PBE0-D3(BJ)//ωB97X-D3(BJ) gives the gas-phase OA reaction Rh(C$_{2}$H$_{4}$)(acac) + CH$_{4}$ ⟶ RhH(C$_{2}$H$_{4}$)(acac)(CH$_{3}$) (acac: acetylacetonate) (remark: the same calculation in ωB97M-V missed its lab check on activation energies; the saddle lies below the product) an enthalpy of the singlet transition state relative to the separated reactants at 298 K of -15.7 kJ/mol.
PBE0-D3(BJ)//ωB97X-D3(BJ) gives the gas-phase abstraction Mo(PhEt)2 + CH3 → Mo(cyclo[C(CHCH3)CHCHCHCHCH])(PhEt) + CH4 (PhEt: ethylbenzene) (remark: the same calculation in ωB97M-V missed its lab check on activation energies) an enthalpic barrier at 298 K from infinitely separated reactants along the doublet reaction path of 27.3 kJ/mol.
PW6B95-D3(BJ)//ωB97X-D3(BJ) predicts that the silylation channel of the gas-phase InF$_{3}$ + SiHCl$_{3}$ reaction leading to In(SiCl$_{3}$)F$_{2}$ + HF (remark: not checked against measurements) has an enthalpy of the singlet transition state relative to the separated reactants at 298 K of 80.2 kJ/mol.
ωB97M-V//ωB97X-D3(BJ) predicts that the gas-phase protonolysis WOF$_{4}$ + HN(CH$_{3}$)$_{2}$ → WO(N(CH$_{3}$)$_{2}$)F$_{3}$ + HF (remark: this method missed its lab check on activation energies; the saddle lies below the separated products) has an enthalpy of the singlet transition state relative to the separated reactants at 298 K of 21.7 kJ/mol.
r2SCAN-D4//ωB97X-D3(BJ) predicts that the reaction of HfCl$_{3}$F with HF to form HfCl$_{2}$F$_{2}$ and HCl in the gas phase (remark: the same calculation in ωB97M-V missed its lab check on activation energies) has an enthalpy of the singlet transition state relative to the separated reactants at 298 K of -21.7 kJ/mol.
PW6B95-D3(BJ)//ωB97X-D3(BJ) gives the gas-phase ligand exchange Rh(hfac)(CO)$_{2}$ + Al(CH$_{3}$)$_{2}$Cl → RhCl(CO)$_{2}$ + Al(hfac)(CH$_{3}$)$_{2}$ (hfac: hexafluoroacetylacetonate) (remark: not checked against measurements; the saddle lies below the separated products) an enthalpy of the singlet transition state relative to the separated reactants at 298 K of -46.0 kJ/mol.
PW6B95-D3(BJ)//ωB97X-D3(BJ) predicts that the gas-phase protolysis TiHCpCl2 + H2 → TiH2CpCl + HCl (remark: the same calculation in ωB97M-V missed its lab check on activation energies; the saddle lies below the separated products) has an enthalpy of the singlet transition state relative to the separated reactants at 298 K of 169.5 kJ/mol.
ωB97M-V//ωB97X-D3(BJ) gives the gas-phase ligand exchange Cu(dmap)2 + BCl3 → Cu(dmap)Cl + BCl2OCH(CH2N(CH3)2)(CH3) (dmap: 1-dimethylamino-2-propoxide) (remark: not checked against measurements; the saddle lies below the separated products) an enthalpic barrier at 298 K from infinitely separated reactants along the doublet reaction path of -150.6 kJ/mol.